Calculated properties

## W2V2SSe7 [P3m1]
r2SCAN+D3(BJ)-ATM results
D(E) averaged from about 0.4 eV below to about 0.4 eV above EF: 0.141 states/eV per atom
spin polarization P close to the Fermi level: -26.39 %
maximum local spin moment: 0.990 μB